Simulation summary

[RPBE] Pd2Cu [Immm]: Ead of O using RPBE = 1.29 eV, RPBE adsorption energy of OH = 0.71 eV, RPBE ΔΔE_ads (O − OH) = 0.57 eV